Within DFT-r2SCAN, TiHfRbN3 (Cmcm) is found to have an average volume per atom of 14 A^3/atom.